formula	symmetry	functional	average nearest-neighbor distance at the 2-coordinate Ag site [Å]
monoclinic LiAg3Al4O8	C2	DFT-PBEsol	2.230
monoclinic Ag2InGaO4	P2/m	DFT-PBEsol	2.068